| Crystal | Space group | Method | Modulus of elasticity in shear [GPa] | Young's modulus [GPa] |
|---|---|---|---|---|
| Be4ON2 | Fd-3m | r2SCAN+rVV10 | 178 | 416 |
| Zr6ON6 | R3m | r2SCAN | 124 | 317 |
| Tm6GaSb2 | P-62m | r2SCAN | 36 | 92 |
| KHf4Nb8C8Se8 | P3m1 | r2SCAN | 32 | 80 |
| KSc17Se25 | P1 | r2SCAN | 37 | 91 |
| Ni4GaP | Pmc21 | r2SCAN | 48 | 132 |
| Co3Al4 | Ia-3d | r2SCAN | 106 | 262 |
| Zn3BeTe4 | R3m | r2SCAN+rVV10 | 28 | 71 |
| Pa2Ni9P | R3m | r2SCAN | 58 | 158 |
| Ni6Al2O9 | P-31m | r2SCAN+U | 111 | 280 |
| Ca5Y4Ge10 | Cmmm | PBEsol | 43 | 106 |
| Ti4GaC2 | R-3m | r2SCAN | 42 | 112 |